When Mo2Pd6Ag (space group P-6m2) is calculated with r²SCAN, the volume-normalized absorption cross section of a small nanosphere in water (400–700 nm) is 13 μm²/μm³ and the volume-normalized absorption cross section of a small nanosphere in water (700–1350 nm) is 3.9 μm²/μm³.
When HfTi2V (space group P4/mmm) is calculated with r²SCAN, the K_0 is 112 GPa.
We ran r²SCAN on Ba2Au6GaBi (space group C2/m) and found that its Ba 5d partial density of states at the Fermi level per eV per Ba atom is 0.53, its Au 5d partial density of states at the Fermi level per eV per Au atom is 0.10, its Ga 4s partial density of states at the Fermi level per eV per Ga atom is 0.12, its Ga 4p partial density of states at the Fermi level per eV per Ga atom is 0.59, its Bi 6s partial density of states at the Fermi level per eV per Bi atom is 0.027 and its Bi 6p partial density of states at the Fermi level per eV per Bi atom is 0.57.
When Ir4CuAl5 (space group P4/mmm) is calculated with r²SCAN, the avg. Bader vol. (Ir) is 23.2 Å³, the avg. Bader vol. (Cu) is 16.9 Å³ and the avg. Bader vol. (Al) is 4.7 Å³.
We ran HSE06 on Rb3Tl3SnO8 (space group R-3m) and found that its calculated VBM–CBM gap is 2.26 eV.
When MgIrAsO6 (space group P-31c) is calculated with r²SCAN, the mean combined spin moment of each Ir atom and the polarization it induces is 1.95 μ_B.
We ran r2SCAN+rVV10 on C12H8BrClN2O4 (space group P-1) and found that its average electron effective mass is 5.00 m0.
When SrCaMg (space group I4mm) is calculated with r²SCAN, the average volume per atom is 39.3 Å³ per atom.
When PbLaPaO2 (space group I4mm) is calculated with r²SCAN, the density of electronic states at ε_F is 0.72 per eV per atom.
When YbAgF4 (space group I4/mcm) is calculated with r²SCAN, the magnetic moment is 0.00 μB per atom.
When Zr3Te (space group P4/mmm) is calculated with r²SCAN, the mean imaginary dielectric constant ε₂ due to interband transitions at wavelengths of 800 to 2500 nm is 32.
We ran HSE06 on FrLiZnS2 (space group I-4m2) and found that its calculated VBM–CBM gap is 3.44 eV.